{"compound": "tetragonal intermetallic RuIrCo3", "space_group": "#107", "system": "(1 1 0) face, 5.5 Å film", "method": "r2SCAN meta-GGA", "calculated band gap [eV]": 0.00}
{"compound": "monoclinic Hf2TiSe6 (hafnium titanium selenide)", "space_group": "#12", "system": "two-dimensional structure, 2 layers", "method": "DFT-LDA", "calculated band gap [eV]": 0.00}